rVV10 run on beta-GaS (space group P63/mmc) finished: D_calc = 3.77 g/cm³, formation energy with respect to competing phases = -93 meV/atom; vs measured: density = 3.86 g/cm³ (298 K)
r2SCAN run on Ba2ZnN2 (space group I4/mmm) finished: D_calc = 5.43 g/cm³, formation energy with respect to competing phases = -55 meV/atom, cohesion energy = 3.64 eV atom⁻¹
r2SCAN run on Ni6Pt5 (space group P1) finished: D_calc = 15.39 g/cm³, formation energy with respect to competing phases = 31 meV/atom, cohesion energy = 5.21 eV atom⁻¹, N(E_F) = 0.73 per eV per atom
r2SCAN+rVV10 run on GaGe2Sb (space group R3m, #160) finished: D_calc = 5.47 g/cm³, formation energy with respect to competing phases = 61 meV/atom, cohesion energy = 3.53 eV atom⁻¹, N(E_F) = 0.02 per eV per atom
r2SCAN run on Si3As4 (space group P-43m), no spin finished: D_calc = 4.22 g/cm³, cohesion energy = 3.69 eV atom⁻¹
r2SCAN run on MgIn2GeN4 (space group I-42m, #121) finished: D_calc = 5.84 g/cm³, formation energy with respect to competing phases = 40 meV/atom, cohesion energy = 4.06 eV atom⁻¹
r2SCAN+U run on Ag2NiMnO4 (space group P2/m) finished: D_calc = 6.93 g/cm³, formation energy with respect to competing phases = -52 meV/atom
r2SCAN run on Cu2CdSiSe4 (space group I-42m, #121), spin-unpolarized finished: D_calc = 5.41 g/cm³, cohesion energy = 3.43 eV atom⁻¹
r2SCAN run on Li2Pd5Si (space group Cmcm, #63) finished: D_calc = 8.50 g/cm³, cohesion energy = 4.02 eV atom⁻¹, N(E_F) = 0.418 per eV per atom
r2SCAN+rVV10 run on BaICl (space group P4/nmm) finished: D_calc = 4.73 g/cm³, formation energy with respect to competing phases = 9 meV/atom, cohesion energy = 4.27 eV atom⁻¹; vs measured: BaICl (Pnma): density = 4.6 g/cm³ (Eu-doped)
r2SCAN run on SrCaZn (space group P4/nmm, #129) finished: D_calc = 3.17 g/cm³, formation energy with respect to competing phases = 27 meV/atom, cohesion energy = 1.92 eV atom⁻¹, N(E_F) = 0.85 per eV per atom
r2SCAN run on Hf3Tc2Ni (space group P4/mmm) finished: D_calc = 13.03 g/cm³, formation energy with respect to competing phases = -10 meV/atom, cohesion energy = 6.58 eV atom⁻¹, N(E_F) = 0.41 per eV per atom